Computed values

Within revPBE+D3(BJ), Cd2TeSe in P-4m2 is found to have a bulk modulus of 47 GPa.
Within GGA-PBE, the (110) surface of CdO in F-43m (7.3 Å film) is found to have an ionisation energy of 5.68 eV.
alpha-LiGaO₂(112̄0) in R3̄m (4.3 Å film) was studied in DFT-LDA, where its average nearest-neighbour interatomic distance equals 1.871 Å, its distance between the top and bottom atomic planes of the slab equals 2.844 Å and its shortest interatomic distance equals 1.791 Å.
A 2D sheet of alpha-GeS (3 layers) was studied in rVV10, where its cleavage energy Ecl equals 0.53 J/m^2.
Within SevenNet-l3i5 (machine-learned potential), Si3C2Ge in Imm2 (remark: without LO-TO splitting) is found to have a top zone-centre optical mode of 654 cm^-1.
Within PET-MAD-S 1.6 (machine-learned potential), PtSn₄(001) in Ccce (9.6 Å film) is found to have a surface energy per unit area of 0.60 J/m^2.
Within PET-OMAD-S+D3(BJ) (machine-learned potential), Sc₅InN₆ in C2/m is found to have an E_f of -1.84 eV per atom.
The (101̄0) face of merenskyite (PdTe₂) (7.0 Å film) was studied in optB88-vdW (remark: doubtful: it includes the strain energy of another functional's geometry), where its surface energy per unit area equals 0.48 J/m^2.
Within DFT-LDA, GeBiSbTe4 in R3m is found to have an atomic volume of 30.4 Å³/atom.
Within PBE+D3, ordered Zn₀.₅Hg₀.₅S₀.₅Te₀.₅ in P3m1 (remark: doubtful: the gap is so narrow that the bands may be crossed or inverted) is found to have a computed lowest direct band-gap energy E_dir of 0.024 eV.
Within PET-OMat-S (machine-learned potential), WSiC₂ in R3m is found to have an elastic modulus C44 of 71.09 GPa, a Poisson's ratio from the Hill-averaged bulk and shear moduli of 0.328, a longitudinal wave velocity of the polycrystalline aggregate of 6.287 km/s, an isotropic aggregate VS of 3.181 km/s and a θD from the mean sound velocity of 467.4 K.
The (110) surface of LiAlH4 in P-43m (11.3 Å film) was studied in PET-MAD-S 1.6 (machine-learned potential), where its surface energy per unit area equals 0.21 J/m^2.
Cd₂BiSbGa₂S₈ in C2 was studied in GGA-PBE, where its E_f equals -0.44 eV per atom.
HfPtSSe₃ in Cm was studied in PBE+D3(BJ), where its lowest optical phonon frequency at Γ (imaginary shown as negative) equals 70.95 cm^-1.
ZnB2CSi in Pmn21 was studied in AM05, where its electronic DOS in a window of about ±0.4 eV centered on the Fermi energy equals 0.126 states/eV per atom.
Within GGA-PBE, a neutral H interstitial in rock-salt ZnO in Fm-3m (32-atom cell, Zn-rich) is found to have a formation enthalpy of 1.80 eV.